Calculated properties

trigonal Ba3Ge6O12N2 [#147], temp. 300 K | r²SCAN | median free path (heat carriers): 12 nm | median speed (heat carriers): 2.2 km/s | median lifetime (heat carriers): 5.7 ps
trigonal SnEuSbO6 [#149], temp. 300 K | r²SCAN | median free path (heat carriers): 36 nm | median speed (heat carriers): 2.7 km/s | median lifetime (heat carriers): 13 ps